DFT results

Calculations on Ba3SrSn2O8 in Amm2 with r²SCAN yield a ρ_calc of 6.374 g cm⁻³, a mean distance to the closest neighbouring atom of 2.216 Å, an a-axis lattice constant of 5.853 Å, a b lattice parameter of 5.852 Å, a c lattice constant of 13.16 Å and an average distance from the Sn site to its 6 nearest neighbors of 2.070 Å.